Hf6Sb2As (P-62m) by MS-B86bl (remark: doubtful: it includes the strain energy of another functional's geometry) => enthalpy of formation -0.60 eV per atom
Co4InSbSn2 (I4/mmm) by MACE-MPA-0 (machine-learned potential) => enthalpy of formation 0.37 eV per atom
AgPtSn6 (R-3) by PET-OMat-S (machine-learned potential) => enthalpy of formation -0.11 eV per atom
Co3MnNi3Pt (Amm2) by rMS-RPBEl (remark: doubtful: it includes the strain energy of another functional's geometry) => enthalpy of formation -0.08 eV per atom
Fe2HfPd9 (P4/mmm) by HSE06 (remark: doubtful: it includes the strain energy of another functional's geometry) => enthalpy of formation -0.58 eV per atom
Se8V9 (P1) by OFR2 (remark: doubtful: it includes the strain energy of another functional's geometry) => enthalpy of formation -0.73 eV per atom
CsI3K2 (P-3m1) by r2SCAN => enthalpy of formation -1.84 eV per atom
NbWMo4 (Cmmm) by HSE06 => enthalpy of formation -0.08 eV per atom